DFT results

PBE run on InGaBAs3 (P3m1) finished: D(E) averaged from about 0.2 eV below to about 0.2 eV above E_F = 0.051 states/eV per atom, arithmetic mean of the Voigt and Reuss shear moduli = 35.35 GPa, Hill Young's modulus E_H = 89.69 GPa, elastic tensor component C11 = 102.7 GPa, elastic tensor component C12 = 43.13 GPa, elastic tensor component C13 = 34.48 GPa